rhombohedral MoNiF6 in R-3, #148 by r2SCAN+U => elastic constant (C15) 1.6 GPa
orthorhombic Co6VTi5 in Immm, #71 by r2SCAN meta-GGA => elastic constant (C11) 287 GPa, elastic constant (C12) 112 GPa, elastic constant (C13) 103 GPa, elastic constant (C22) 277 GPa, elastic constant (C23) 116 GPa, elastic constant (C33) 282 GPa